Task: estimate the rev-vdW-DF2 result for the decomposition of surface-bound SiHOH to surface-bound OH and SiH on silicon-terminated tetragonal WSi2(112) (remark: this method missed its lab check).
Answer: reaction barrier measured from the adsorbed reactant 0.39 eV

Task: estimate the r²SCAN result for a Cu_Ga center in β-Ga2O3 (C2/m) (oct. Ga site, charge state 0, 2S = 2).
Answer: Cu–O distance (5th to 6th nearest O atoms) 2.06 Å and radial spring constant between copper and the 5th to 6th closest oxygen atoms 2.3 eV/Å²

Task: estimate the B3LYP-D4/C-PCM result for HCl-mediated Ga–P bond scission in the GaP model cluster GaCl2(H2O)-PH2 in water (3 extra explicit H2O, [preassociated etchant] = 1 M, via initial coordination of the entering group to the metal) (remark: this method missed its lab check; the metal has fewer neighbors than in many solids, so may react far more easily than its film; the metal may hold too few waters; ωB97M-V's barriers on metals are below measured ones).
Answer: ΔG(lower → upper point) at T = 25 °C using the barrier-determining pair from ωB97M-V 24.1 kJ/mol

Task: estimate the r²SCAN result for tetragonal Al3Nb (I4/mmm) (D022 structure, in tension along [110], other stresses relaxed).
Answer: tensile Cauchy stress σ at a strain of 1% 3.09 GPa, tensile Cauchy stress σ at a strain of 2.5% 7.25 GPa, tensile Cauchy stress σ at a strain of 5% 13.0 GPa, tensile Cauchy stress σ at a strain of 7.5% 17.6 GPa, tensile Cauchy stress σ at a strain of 10% 21.1 GPa and tensile Cauchy stress σ at a strain of 12.5% 23.7 GPa

Q: What does HSE06 on r²SCAN geometries give for an In atom (bonded to 6 O at 2.11 to 2.43 Å) in amorphous In-Ga oxide (In:Ga = 3:1) (defect-free, quenched sample 3) (remark: such values missed their lab check, which had only other elements; a learned potential made the glass)?
A: The ¹¹⁵In quadrupolar coupling constant C_Q is 235 MHz.

Q: What does harmonic transition-state theory on r²SCAN+rVV10//rev-vdW-DF2 give for the formation of HI* and Al* from AlI* and H* on the Al-terminated Al3Ta (110) facet (remark: the same calculation in rev-vdW-DF2 missed its lab check on barriers; probably too high; only an estimate, as no saddle converged)?
A: The log10 of the backward rate constant in site⁻¹ s⁻¹ at 300 °C and unit coverages is 13.1.

Task: estimate the r²SCAN ΔSCF on r²SCAN+rVV10 geometries result for an Al atom (in C2H5Al; bonded to C, and to 2 O of the surface) of the adsorbed product of the step O-H* + O-AlEt2* → (O)2AlEt* + C2H6 (earlier: AlEt3 monomer binds at O-H and loses Et as C2H6) on a-SiO2 (4.1 OH/nm²) (adsorption density 0.69 nm⁻²) (remark: not checked against measurements; one small patch, and a learned potential made the glass; the surface is metastable, as it has a lower form; the product may have lower forms).
Answer: Al 2p3/2 core-electron binding energy shift (ΔCEBE) from Al attached to 3 C in gaseous Al(C2H5)3 1.66 eV, initial-state part of the Al 2p3/2 shift (relative to Al bonded to 3 C in gaseous AlEt3) 1.88 eV and final-state (screening) part of the Al 2p3/2 shift (relative to Al bonded to 3 C in gaseous AlEt3) -0.22 eV

Task: estimate the r²SCAN result for the asymmetric 33.6° grain boundary (-2 -13 5)/(-3 -3 2) (Σ33) in bcc Nb.
Answer: excess volume per unit area 0.12 Å and min. Nb-Nb interatomic distance, d_min 2.52 Å

Task: estimate the HISS + transition-state theory with a kT/h prefactor result for normal O site near the interface of an amorphous HfO2 film on amorphous InGaZn4O7 (1.8 Å into the amorphous HfO2 from interface 1, total charge +1, reaction: O-H → H on another O, sought towards the channel's middle) (remark: one path at one site in one model; not checked against measurements).
Answer: lg(k_f/s⁻¹), ZPE-corrected, at 125 °C 9.1, lg(k_f/s⁻¹), ZPE-corrected, at 400 °C 10.9, log10 of the ZPE-corrected reverse rate constant in s⁻¹ at 125 °C 8.1 and log10 of the ZPE-corrected reverse rate constant in s⁻¹ at 400 °C 10.3

Q: What does transition-state theory on RPBE with r²SCAN+rVV10's prefactor give for a single Ir atom adsorbed on Cu(110) at a biaxial strain of −3% (remark: not checked against measurements; the adatom is metastable, as it's lower once it enters or rearranges the surface; the adatom is partly embedded, or the surface buckles under it; the prefactor is assumed, and may be tenfold off)?
A: The jump rate per path along the easiest diffusion direction at 25 °C is 2.1e+08 s⁻¹, the jump rate per path along the easiest diffusion direction at 100 °C is 1.6e+09 s⁻¹, the jump rate per path along the easiest diffusion direction at 250 °C is 1.6e+10 s⁻¹ and the jump rate per path along the easiest diffusion direction at 400 °C is 5.8e+10 s⁻¹.

Q: What does transition-state theory on ωB97M-V//PBE0-D3(BJ) give for the gas-phase reaction AsH2(OSiMe3) → AsH + SiMe3(OH) (remark: not checked against measurements; the products need a change of spin)?
A: The common logarithm of the unimolecular rate coefficient in the high-pressure limit (s⁻¹), 200 °C is -10.8, the common logarithm of the unimolecular rate coefficient in the high-pressure limit (s⁻¹), 300 °C is -6.6 and the common logarithm of the unimolecular rate coefficient in the high-pressure limit (s⁻¹), 400 °C is -3.6.

Task: estimate the HSE result for a v_Zr-v_O pair in monoclinic ZrHfO4 (Pc) (polar orthorhombic phase, Hf and Zr in alternate (001) planes, charge -1, spin 1/2, on the O site with 1 Hf and 2 Zr at a mean 2.11 Å, about C1 symmetry, nucleus: O with 2 Zr at 2.07 to 2.15 Å, 1 Hf at 2.19 Å and 1 O at 2.21 Å, 2.21 Å from the atom with the most spin) (remark: this charge is never the stable one).
Answer: site-projected net spin of p character (PAW sphere) 0.233 electrons

Task: estimate the r²SCAN result for a Zn atom (bonded to 4 O; 3.47 Å from the defect) at an O vacancy (charge 0; the missing O was bonded to 4 Zn; nearest metals Zn at 1.4 Å, Zn at 1.9 Å, Zn at 1.9 Å, Ga at 3.3 Å and Zn at 3.5 Å) in amorphous gallium-zinc oxide (1:5 Ga:Zn) (remark: such values missed their lab check; a learned potential made the glass).
Answer: nuclear quadrupole coupling constant C_Q of ⁶⁷Zn 15.3 MHz and quadrupolar asymmetry 0.84

Q: What does ωB97X-D3(BJ) give for gaseous GeHMe2Cl (name: chlorodimethylgermane)?
A: The Ge–H interatomic distance (central atom to ligand) is 1.536 Å, the Ge–C interatomic distance (central atom to ligand) is 1.940 Å, the r(Ge-Cl) is 2.169 Å, the ∠C–Ge–C is 113 °, the min ∠C-Ge-Cl is 106 ° and the max. bond angle C-Ge-Cl is 107 °.

Q: What does r²SCAN+rVV10 give for the reaction Al(Me2amd)2* + F* + H(Me2amd)(g) → Al(Me2amd)3* + HF(g) (Me2amd = N,N'-dimethylacetamidinate) at a top Al atom (originally bonded to 2 O and 2 F) on amorphous Al2O3 film surface carrying 7.2 fluorine atoms per nm² (1.11 nm² surface cell) (remark: not checked against measurements; crowded by its periodic images; one patch of a glass that a learned potential made; the surface is metastable, as it has a lower form)?
A: The reaction energy of the ligand's uptake is 0.86 eV.

Q: What does r²SCAN+rVV10 give for the added Ag atom (originally bonded to 3 Ag) carrying 1 I and 1 PMe3 on Ag(111) with an adatom (1.80 nm² cell)?
A: The QTAIM charge of the Ag atom is 0.14 e, the total Bader charge of the ligands is -0.12 e, the Ag atom outward displacement is 0.08 Å, the shortest bond distance from the Ag atom to the surface is 2.74 Å and the number of bonds anchoring the silver atom to the surface that remain is 3.

Task: estimate the r²SCAN on r²SCAN+rVV10 geometries result for reacted octafluorocyclobutane (split into C4F6 (on Ta) and 2 × F (on Ta)) on clean (100) facet of the cubic polymorph of TaN (distorted structure) (adsorption density 0.65 nm⁻²) (remark: the thin slab distorts; the surface is metastable, as it has a lower form; other products may be lower).
Answer: work function after adsorption 3.36 eV

Task: estimate the RPBE ΔSCF on r²SCAN+rVV10 geometries result for a C atom (bonded to H and 2 C; one of 3 alike) of intact adsorbed pyridine on half-monolayer (2×1) phase of O in triply coordinated sites on Mo(110) (adsorption density 0.89 nm⁻²) (remark: its lab check passed, but had no case like this).
Answer: C 1s core-electron binding energy (CEBE) from E_F on a scale anchored to one measured line 284.59 eV

Q: What does optB88-vdW//r²SCAN+rVV10 give for the reaction C2H3O2* + H2 → AcOH + H* at a full inhibitor layer of acetic acid (bound by AcOH + OH* → C2H3O2* + H2O; 4.5 per nm²) on hydroxylated monoclinic ZrO2(-111), with 4.5 bridging OH per nm² (1.33 nm² cell) (remark: r2SCAN+rVV10 missed its lab check on layers' densities and losses; an unconfirmed saddle)?
A: The energy barrier with respect to the adsorbed state is 1.19 eV and the transition-state energy relative to the separated reactants is 0.96 eV.

Q: What does binary-encounter-Bethe (BEB) theory on Hartree-Fock orbitals with an ωB97M-V threshold give for gaseous CHF2CHF (name: 1,2,2-trifluoroethyl radical) (remark: not checked against measurements)?
A: The total electron-impact ionization cross section Q_ion(70 eV) is 6.05 Å², the total electron-impact ionization cross section Q_ion(100 eV) is 6.51 Å², the total electron-impact ionization cross section Q_ion(200 eV) is 5.96 Å², the total electron-impact ionization cross section Q_ion(500 eV) is 3.92 Å² and the total electron-impact ionization cross section Q_ion(1000 eV) is 2.49 Å².

Q: What does RPA@PBEsol//r²SCAN+rVV10 give for SiCl4 on fluorinated rutile SnO2(110) (4.7 terminal F and 4.7 bridging F per nm²) (intact molecule, surface coverage 0.78 nm^-2) (remark: not checked against measurements; depends on the slab's thickness; at best metastable, as a reacted form is lower in r2SCAN+rVV10)?
A: The energy of adsorption, negative when adsorption is favorable is -0.29 eV.

Task: estimate the RPBE result for diffusion of the Ag_Ru-v_Ru complex in hcp Ru (P63/mmc) (path: the lowest for long-range travel).
Answer: barrier height for migration 2.24 eV

Q: What does RPBE + harmonic transition-state theory on rescaled r²SCAN geometries and vibrations give for C migration by the interstitial mechanism in OsAl (Pm-3m) (under 1 bar each of CH4 and H2, as if the solution stayed dilute and no compound formed) (remark: not checked against measurements)?
A: The base-10 logarithm of the permeability in atoms per meter per second at 100 °C is -29.2, the base-10 logarithm of the permeability in atoms per meter per second at 400 °C is -3.8 and the base-10 logarithm of the permeability in atoms per meter per second at 800 °C is 8.2.

Q: What does ωB97X-D3(BJ) give for gaseous SiF3(OCH2CF3)⁺ (doublet, cation of: trifluoro(2,2,2-trifluoroethoxy)silane)?
A: The Hirshfeld partial charge on silicon is 0.75 e, the Hirshfeld net atomic charge of each fluorine atom bonded only to the central silicon atom is -0.14 e, the Hirshfeld charge on the 2,2,2-trifluoroethoxo ligand is 0.66 e, the Hirshfeld atomic spin population of silicon is 0.01, the Hirshfeld N_α − N_β for each terminal F on the central Si is 0 and the Hirshfeld spin population on the 2,2,2-trifluoroethoxo ligand is 0.98.

Task: estimate the ωB97M-V//ωB97X-D3(BJ) result for the dissociative attachment process e + WO2(OH)2 → O⁻ + WO(OH)2 in the gas phase (remark: not checked against measurements).
Answer: thermochemical threshold at 0 K 5.36 eV

Q: What does PBEsol + Boltzmann transport with a constant mean free path give for monoclinic Zr7As4 (C2/m) (r2SCAN-optimized geometry with lattice parameters b < c < a) (remark: not checked against measurements)?
A: The transverse orbital magnetoresistance Δρ/ρ at Bλ = 100 T nm (averaged over three axes) is 4.3 %, the transverse orbital magnetoresistance Δρ/ρ at Bλ = 1000 T nm (averaged over three axes) is 97 %, the longitudinal orbital magnetoresistance Δρ/ρ at Bℓ = 100 T nm, averaged over three axes is 2.3 % and the longitudinal orbital magnetoresistance Δρ/ρ at Bℓ = 1000 T nm, averaged over three axes is 38 %.

Task: estimate the HSE06 at r²SCAN's lattice result for a vacancy of C next to interstitial H in 4H-SiC (P63mc) (4H polytype, charge 0, Cs symmetry, local vibrational mode: the 2nd highest of 2) (remark: may lie within the host's longitudinal optical band).
Answer: harmonic frequency calculated in the 96-atom host supercell with one k-point 1005 cm-1

Task: estimate the ωB97M-V//ωB97X-D3(BJ) result for the reaction of MoOCl4 with Si2H6 to form MoO(SiH3)Cl3 and SiH3Cl in the gas phase (remark: not checked against measurements).
Answer: ΔH of reaction at 298 K -81.1 kJ/mol, Gibbs free energy of the products relative to the reactants at 100 °C and 1 bar -85.1 kJ/mol, Gibbs free energy of the products relative to the reactants at 200 °C and 1 bar -85.8 kJ/mol, Gibbs free energy of the products relative to the reactants at 300 °C and 1 bar -86.4 kJ/mol and Gibbs free energy of the products relative to the reactants at 400 °C and 1 bar -86.8 kJ/mol

Q: What does r²SCAN+rVV10 give for the reaction C4H10O3P* + H2O → BuPO3H2 + OH* at a full inhibitor layer of butylphosphonic acid (bound by BuPO3H2 + OH* → PC4H10O3* + H2O; 3.4 per nm²) on a-TiO2 (4.1 OH/nm²) (1.46 nm² supercell) (remark: this method missed its lab check on layers' densities and losses; an unconfirmed saddle; one patch of a glass that a learned potential made; the products lie above the transition state; the saddle covers only an earlier part of the step; the saddle covers only part of the step; the top comes before the co-reactant splits)?
A: The energy barrier with respect to the adsorbed state is 0.69 eV and the transition-state energy relative to the separated reactants is 0.01 eV.

Task: estimate the r²SCAN ΔSCF result for a v_O-F_O pair in B1 MgO (charge +1, atom: Mg with 4 O at 2.02 to 2.09 Å and 1 F at 2.25 Å, 2.1 Å from the defect) (remark: such values missed their lab check, which had only other elements; the frozen core may make Mg's shifts 10 to 20% too large).
Answer: Mg 2p BE shift vs. pristine crystal 0.28 eV, initial-state component of the magnesium 2p XPS chemical shift, referenced to the defect-free host 0.69 eV and final-state contribution to the Mg 2p core-level shift relative to the perfect crystal -0.41 eV

Task: estimate the harmonic transition-state theory on r²SCAN+rVV10//rev-vdW-DF2 result for the reaction MoO2(NH2)Cl2* → MoO2(HCl)(NH)Cl* on Mo/N-terminated β-Mo2N(001) (remark: the same calculation in rev-vdW-DF2 missed its lab check on barriers).
Answer: log10 of the forward rate coefficient in s⁻¹ at 200 °C -1.7, log10 of the forward rate coefficient in s⁻¹ at 300 °C 0.9, log10 of the forward rate coefficient in s⁻¹ at 400 °C 2.8 and log10(k_−1/s⁻¹), reverse step, T = 300 °C 11.4

Task: estimate the r²SCAN result for a Ga atom (bonded to 4 O; 3.75 Å from the defect) at an O vacancy (charge +2; the missing O was bonded to 2 In and 1 Ga; nearest metals In at 2.3 Å, Ga at 2.9 Å, In at 3.0 Å, Ga at 3.7 Å and Ga at 3.8 Å) in glassy InGaZnO4 (remark: not checked against measurements; a learned potential made the glass; without the cell's charged background, about 0.2 eV higher per unit of positive charge; with the core hole its sign may differ).
Answer: initial-state Ga 1s core-level binding energy shift relative to the Ga average in the defect-free film -0.36 eV and Ga 1s binding energy shift without final-state effects, relative to the same atom in the absence of the defect 0.09 eV